DFT results

| Compound | Case | Theory | Remark | Result |
|---|---|---|---|---|
| amorphous In-Ga-Zn oxide (In:Ga:Zn = 1:3:2) | O atom (bonded to 2 Ga and 1 Zn; 2.72 Å from the defect) at interstitial H (charge +1; as a hydroxyl; nearest metals Ga at 2.3 Å, Zn at 2.4 Å, Zn at 2.7 Å, Zn at 2.7 Å and Ga at 3.2 Å) | LAK on r2SCAN geometries | such values missed their lab check; a learned potential made the glass | ¹⁷O quadrupolar coupling constant C_Q 3.32 MHz |
| reduced-density amorphous InGaZnO4 (ρ = 4.75 g cm⁻³) | O atom (bonded to 3 In and 1 Ga; 3.12 Å from the defect) at an O vacancy (charge 0; the missing O was bonded to 1 In, 1 Ga and 1 Zn; nearest metals In at 1.6 Å, Ga at 1.7 Å, Zn at 1.8 Å, In at 3.7 Å and Zn at 4.0 Å) | LAK on r2SCAN geometries | such values missed their lab check; a learned potential made the glass | ¹⁷O quadrupolar coupling constant C_Q -2.82 MHz |
| a-In-Ga-O (cation ratio In:Ga = 1:1) | O atom (bonded to 2 In and 2 Ga; 2.76 Å from the defect) at an O vacancy holding one H (charge +1; as H on metal; the missing O was bonded to 1 In and 2 Ga; nearest metals Ga at 1.8 Å, In at 2.0 Å, Ga at 2.7 Å, Ga at 3.0 Å and In at 3.2 Å) | r2SCAN meta-GGA | such values missed their lab check; a learned potential made the glass | ¹⁷O quadrupolar coupling constant C_Q -2.91 MHz; asymmetry parameter of the nuclear quadrupole interaction 0.64 |
| amorphous mixed oxide of indium, gallium and zinc in the atomic proportions 3:1:1 | O atom (bonded to 2 In and 1 Ga at 1.90 to 2.32 Å), pristine, quenched model 4 | r2SCAN with semicore states | such values missed their lab check; a learned potential made the glass | ¹⁷O quadrupolar coupling constant C_Q -3.67 MHz |